Calculated properties

Ge dangling bond with two Ge and one O back bonds near the Ge(001)/Al$_2$O$_3$ interface, 0.3 Å into the Ge from interface 2, the lower (001) face of Ge against Al2O3, total charge 0, reaction: Ge• + HF → Ge-F + H
functional: r2SCAN
remark: one path at one site in one model; the released atom ends up bonded, not free; the start was held apart, and is no minimum; not checked against measurements
ΔE$_{IS}$ vs. DB⁰ + HF(g): -0.01 eV

6-cation-layer brookite TiO$_2$(100) slab in vacuum, 1 adsorbed HCl per face per 28 Å² surface unit cell, indices based on a 9.2 × 5.4 × 5.1 Å unit cell
functional: one-shot HSE06 on r2SCAN+rVV10 orbitals and geometries
remark: not checked against measurements; these methods wrongly put other TiO2 phases below rutile
formation energy from bulk rutile (P42/mnm) and free HCl molecules at 0 K: 62.4 meV per cation
energy of the parent bulk crystal relative to bulk rutile (P42/mnm): -42.7 meV per cation

N/NiAl(110), CsCl-type substrate, N coverage of 6.5 atoms/nm² after random deposition and anneal, mean of 2 realizations, slab cross-section 93 Å²
functional: r2SCAN
remark: some of the deposited atoms didn't stay
mean Al-N bond length between added atoms and substrate: 1.86 Å
mean Ni-N bond length between added atoms and substrate: 1.94 Å

pristine Co(0001), reaction Mo(NMe2)4 → Mo(NMe2)3* + NMe2* (Mo(NMe2)4 = tetrakis(dimethylamido)molybdenum), 10 Pa gas pressure, 0.84 nm² cell
functional: transition-state theory on optB88-vdW//r2SCAN+rVV10
remark: r2SCAN+rVV10 missed its lab check on sticking probabilities; crowded by its periodic images; the product can fall back, so it assumes a further step that takes 1 s
lg(r$_{net}$ / s⁻¹) per site, competing pathways excluded, T = 150 °C: 1.2
lg(r$_{net}$ / s⁻¹) per site, competing pathways excluded, T = 250 °C: 1.2
lg(r$_{net}$ / s⁻¹) per site, competing pathways excluded, T = 350 °C: 1.2
lg(r$_{net}$ / s⁻¹) per site, competing pathways excluded, T = 450 °C: 0.8

*RuCl2(CO)3 → *RuCl2(CO)2 + *CO on the Al-terminated (100) facet of RuAl
functional: harmonic transition-state theory on r2SCAN+rVV10//rev-vdW-DF2
remark: the same calculation in rev-vdW-DF2 missed its lab check on barriers; it probably has a faster way to split
log10 of the forward rate constant in s⁻¹ at 200 °C: 4.6
log10 of the forward rate constant in s⁻¹ at 300 °C: 5.8
log10 of the forward rate constant in s⁻¹ at 400 °C: 6.6
log10 of the reverse rate constant in s⁻¹ at 300 °C, per site at unit coverages: 5.3
common logarithm of the reaction probability per molecule striking the surface from the gas at 300 °C: 0.0

gas-phase reaction B(OtBu)3 → B(OtBu)2 + OtBu
functional: r2SCAN-D4//PBE0-D3(BJ)
remark: not checked against measurements
bond dissociation energy at 298 K (as an enthalpy): 518.0 kJ/mol

gas-phase ligand exchange Ru(C2H5)Cp(CO)2 + Al(CH3)3 → Ru(CH3)Cp(CO)2 + Al(C2H5)(CH3)2
functional: transition-state theory with Eckart tunneling on r2SCAN-D4//ωB97X-D3(BJ)
remark: not checked against measurements; a lower saddle may exist
log10(k$_∞$/cm³ molecule⁻¹ s⁻¹) at 100 °C: -34.1
log10(k$_∞$/cm³ molecule⁻¹ s⁻¹) at 200 °C: -30.3
log10(k$_∞$/cm³ molecule⁻¹ s⁻¹) at 300 °C: -27.8
log10(k$_∞$/cm³ molecule⁻¹ s⁻¹) at 400 °C: -26.0

hafnium zirconate [P2$_1$], titanium at the hafnium position, chemically ordered alloy
functional: HSE06
d$_{min}$(Ti–O), q = -2: 2.15 Å
Ti dopant offset from the lattice site at q = -2: 0.06 Å

a-InGaZnO (In:Ga:Zn = 3:1:1), In atom (bonded to 6 O at 2.06 to 2.28 Å), defect-free, melt-quenched sample 4
functional: HSE06 on r2SCAN geometries
remark: such values missed their lab check, which had only other elements; a learned potential made the glass
C_Q (e²qQ/h) of ¹¹⁵In: 231 MHz

molybdenum thermal ALD on the Mo(110) surface by alternating Mo(CO)6 and NH3 pulses, doses: 10 Pa for 2 s then 100 Pa for 10 s, with 5 s purges
functional: a mean-field microkinetic model on rev-vdW-DF2 (worse than guessing on published processes)
remark: this model missed its lab check; the model has no sink for the precursor's carbon, so any that stays limits growth; saturation is unsure, as dense layers rebuild the surface; unlimited, CVD-like growth from an endless supply of gas, with solid C favoured; the precursor alone deposits more if its residues can form a compound
net growth per cycle (GPC) of Mo at 300 °C: 9100 atoms/nm²

zinc monoxide, cobalt at the zinc position, charge +1, spin 2, about Cs symmetry, nucleus: Co with 4 O at 1.86 to 1.89 Å, part of the defect and with the most spin
functional: r2SCAN on HSE06 geometries
remark: transition-metal guests' couplings missed their lab check; the orbital term is left out, and may be large; in a test radical the isotropic part was over 25% off the all-electron value
isotropic HFC a$_{iso}$ for cobalt-59: -128 MHz
⁵⁹Co dipolar hyperfine term A$_{dip}$ (A$_∥$ = A$_{iso}$ + 2A_dip): 39.4 MHz

amorphous SiO$_2$ with an areal OH density of 4.1 groups/nm², reaction O-H* + O-InMe2* → (O)2InMe* + CH4 (later ligand exchange; following O-H* + InMe3 → O-InMe2* + CH4; the grafted In is bonded to one O of the surface), surface supercell of 1.45 nm²
functional: ωB97M-V//r2SCAN+rVV10 with a CCSD(T) cluster correction
remark: not checked against measurements; includes a rearrangement after desorption; one patch of a glass that a learned potential made
energy required to desorb the gaseous product: -0.13 eV